Simulation summary

DFT (r2SCAN) run on alpha-PbBiVO5 finished: bulk elastic modulus = 23 GPa
DFT (r2SCAN) run on (201) Pm2YSi2 surface in P4/mbm, #127 finished: workfunction = 3.46 eV
r2SCAN+rVV10 run on Pt3Ge(101) [I4/mcm] deposited on Ru(0001) [P63/mmc] finished: W_sep = 4.37 J m-2, shortest film–substrate distance = 2.61 angstrom, Φ(film) − Φ(substrate) = 0.245 eV
r2SCAN+rVV10 run on Fm-3m Al(100) on Fm-3m NiO(100) finished: shortest film–substrate distance = 1.86 angstrom, dipole potential step across the interface = 1.15 eV
r2SCAN+rVV10 run on SiC2N4(110) [Pn-3m] deposited on BAs(110) [F-43m] finished: W_sep = 0.914 J m-2, shortest film–substrate distance = 1.45 angstrom, dipole potential step across the interface = -0.316 eV
r2SCAN+rVV10 run on Sn(100) [I41/amd] deposited on ThTe(110) [Pm-3m], coincidence cell 2 finished: W_sep = 1.46 J m-2, shortest film–substrate distance = 3.25 angstrom, Φ(film) − Φ(substrate) = 1.42 eV
r2SCAN+rVV10 run on YSF(0001) [P63/mmc] deposited on La2O3(0001) [P-3m1] finished: W_sep = 1.42 J m-2, shortest film–substrate distance = 2.18 angstrom, dipole potential step across the interface = 1.57 eV
r2SCAN+rVV10 run on NiAs(10-10) [P63/mmc] deposited on Cu(111) [Fm-3m], coincidence cell 4 finished: W_sep = 2.04 J m-2, shortest film–substrate distance = 2.26 angstrom, Φ(film) − Φ(substrate) = 0.00418 eV
DFT (r2SCAN) run on ferroelectric LiNbO3 finished: modulus of rigidity (G) = 67 GPa, Young's modulus of elasticity = 169 GPa [measured: shear modulus 66.2 GPa (trigonal, single crystal, 293 K, Hill average of single-crystal constants, adiabatic, resonance), Young's modulus 170 GPa]
r2SCAN+rVV10 with HSE06 band edges run on ZnSe(110) [F-43m]/LaGaO3(100) [Pnma] interface finished: valence band offset (film relative to the substrate) = 2.71 eV, conduction band offset (film relative to the substrate) = -0.453 eV
r2SCAN+rVV10 run on CaCd2Sb2(0001) [P-3m1] deposited on SbI3(0001) [R-3] finished: W_sep = 0.266 J m-2, shortest film–substrate distance = 3.15 angstrom, dipole potential step across the interface = 0.241 eV
r2SCAN+rVV10 with HSE06 band edges run on BaMg2Sb2(0001) [P-3m1]/HfO2(111) [Fm-3m] interface finished: valence band offset (film relative to the substrate) = 4.30 eV, conduction band offset (film relative to the substrate) = 0.0359 eV
r2SCAN with HSE06 band edges run on AlPb/Al2O3 gate stack (remark: a learned potential made the glass; doubtful) finished: p-type barrier height = 4.63 eV
r2SCAN+rVV10 run on InAs finished: D_calc = 5.60 g/cm^3, decomposition energy ΔE_d (compound minus competing phases) = -274 meV per atom, cohesive energy of the solid = 3.21 eV per atom [measured: density 5.667 g/cm³ (cubic, 300 K), cohesive energy 549 kJ/mol (zinc blende)]
r2SCAN+rVV10 with HSE06 band edges run on P21/m HfSe3(001) on Pn-3m Cu2O(110) finished: valence band offset (film relative to the substrate) = 0.00193 eV, conduction band offset (film relative to the substrate) = -1.12 eV
r2SCAN+rVV10 run on P21/c LaTaO4(100) on I-42d CuInS2(110) finished: W_sep = 0.912 J m-2, shortest film–substrate distance = 2.06 angstrom, dipole potential step across the interface = -1.67 eV
r2SCAN+rVV10 run on Ta5Si3(110) [I4/mcm] deposited on TeO3(01-12) [R-3c] finished: shortest film–substrate distance = 1.63 angstrom, dipole potential step across the interface = -2.92 eV
r2SCAN+rVV10 run on W(110)–MoN-terminated MoN(11−20) (δ-MoN structure) interface finished: W_sep = 4.76 J m-2, work of adhesion (capped at twice the metal surface energy) = 4.76 J m-2, contact angle (CA) = 77.5 degrees, separation between the metal and substrate slabs = 2.07 angstrom
r2SCAN+rVV10 with HSE06 band edges run on CuInS2(110) [I-42d]/CdTe(110) [F-43m] interface finished: valence band offset (film relative to the substrate) = 0.139 eV, conduction band offset (film relative to the substrate) = 0.0361 eV
a dielectric-dependent hybrid + spin-orbit coupling run on junction between SrZrO3 and BaTiO3 (substrate: LaScO3(001)) (remark: this method failed a lab check: barrier for electrons) finished: conduction band offset (second layer relative to the first layer) = -1.87 eV
r2SCAN+rVV10 run on F-43m GaP(110) on P42/m PdS(101), fit 2 finished: W_sep = 1.37 J m-2, shortest film–substrate distance = 2.25 angstrom, dipole potential step across the interface = -0.479 eV
DFT (r2SCAN) run on Sc6Os7Al16 in Fm-3m, #225 finished: net magnetization = 0.00 μ_B/atom
r2SCAN+rVV10 with HSE06 band edges run on Au(110)/1L-WSe2 junction (remark: this method failed a lab check: a barrier's change between two contacts, against spectra) finished: n-type barrier height = 0.669 eV, p-type barrier height = 1.08 eV
r2SCAN+rVV10 run on Ta2C(01-11) [P-3m1] deposited on IrAs3(110) [Im-3] finished: shortest film–substrate distance = 2.01 angstrom, dipole potential step across the interface = 0.0195 eV
r2SCAN+rVV10 run on Co(10-10) [P63/mmc] deposited on ZrO2(001) [P42/nmc], coincidence cell 2 (remark: this method failed a lab check: work of separation) finished: W_sep = 1.38 J m-2
HSE06 with r2SCAN's spin-orbit shift run on BN on ZrNCl finished: calculated bandgap of the bottom layer = 2.88 eV, calculated bandgap of the top layer = 5.65 eV
DFT (r2SCAN) run on PtTi/Al2O3 gate stack (remark: a learned potential made the glass) finished: vacuum work function of the separated metal slab = 3.65 eV, unrelaxed W_sep = 2.59 J m-2
r2SCAN+rVV10 run on F-43m LuNiSb(110) on Pn-3m Cu2O(110) finished: shortest film–substrate distance = 2.12 angstrom, dipole potential step across the interface = 0.311 eV
r2SCAN+rVV10 run on HgI2(001) [P42/nmc] deposited on Rb2SnCl6(100) [Fm-3m] finished: W_sep = 0.105 J m-2, shortest film–substrate distance = 3.51 angstrom, dipole potential step across the interface = 0.0428 eV
r2SCAN+rVV10 with HSE06 band edges run on ThO2(111) [Fm-3m] with a Ca(111) [Fm-3m] overlayer, coincidence cell 2 (remark: this method failed a lab check: a barrier's change between two metals on one substrate) finished: n-type barrier height = 1.02 eV, p-type barrier height = 5.01 eV
r2SCAN+rVV10 run on P3121 Te(10-10) on Pm-3m BaSnO3(100) finished: W_sep = 0.505 J m-2, shortest film–substrate distance = 2.17 angstrom, dipole potential step across the interface = -0.0788 eV
r2SCAN+rVV10 run on Pb(110) [Fm-3m] deposited on SnO2(110) [P42/mnm], coincidence cell 3 (remark: this method failed a lab check: work of separation) finished: W_sep = 1.06 J m-2